Simulation summary

[PBEsol on HSE06 geometries] structural model 4 of SiO2 on (001)-oriented Si, model's 2 Si atoms bonded to three Si and one H in the Si in a stack (remark: atoms' shifts narrowly missed their lab check; one small model of the interface; the frozen core made Si's shifts 12% too large in test molecules): mean initial-state Si 2p binding energy shift relative to the average in the Si interior = -0.20 eV, minimum initial-state Si 2p core-level shift relative to the mean line inside the Si = -0.32 eV, upper end of the range of initial-state Si 2p BE shifts from the mean line inside the Si = -0.09 eV
[PBEsol on HSE06 geometries] nitrided SiO2 on the (0001) and (000-1) faces of 4H-SiC, model's 8 Si atoms bonded to two C and two N in the 4H-SiC in a stack (remark: atoms' shifts narrowly missed their lab check; one small model of the interface; the frozen core made Si's shifts 12% too large in test molecules): mean initial-state Si 2p binding-energy shift (relative to the mean line inside the 4H-SiC) = 0.85 eV, lowest initial-state Si 2p binding-energy shift (relative to the mean line inside the 4H-SiC) = 0.59 eV, highest initial-state Si 2p binding-energy shift (relative to the mean line inside the 4H-SiC) = 1.10 eV
[PBEsol on HSE06 geometries] a-ZrO2/a-SiO2 stack, model's 35 Si atoms bonded to four O in the amorphous SiO2 in a stack (remark: atoms' shifts narrowly missed their lab check; one small model of the interface; the frozen core made Si's shifts 12% too large in test molecules): average Si 2p binding-energy shift in the initial-state approximation, referenced to the mean of the silicon atoms inside the amorphous SiO2 = -0.03 eV, min. initial-state Si 2p CLS (vs. a-SiO2 interior average) = -0.56 eV, highest initial-state Si 2p CLS from the average line in the interior of the amorphous SiO2 = 0.47 eV
[PBEsol on HSE06 geometries] HfO2/SiO2 doped with Al on (001)-oriented Si, model's 80 Si atoms bonded to four Si in the Si in a stack (remark: atoms' shifts narrowly missed their lab check; one small model of the interface; the frozen core made Si's shifts 12% too large in test molecules): mean initial-state Si 2p binding energy shift relative to the average in the Si interior = -0.05 eV, minimum initial-state Si 2p core-level shift relative to the mean line inside the Si = -0.54 eV, upper end of the range of initial-state Si 2p BE shifts from the mean line inside the Si = 0.23 eV